First-principles data

tetragonal TiPtHg (space group P4/nmm, tetragonal) by r2SCAN => volume 17.8 Å^3/atom
tetragonal Ba2MgF6 (space group I4/mmm, tetragonal), -0.75% isotropic strain within the (001) plane by HSE06 => calculated band-gap energy 8.92 eV
ScPtLi2 (space group P4/mmm), at 10 GPa by PBEsol => lowest Γ-point phonon frequency excluding acoustic modes (imaginary reported as negative) 114.0 cm-1
Ni3InSn2 (space group P6/mmm), -1.5% biaxial strain in the (0001) plane by vdW-DF-cx => calculated band-gap energy 0.00 eV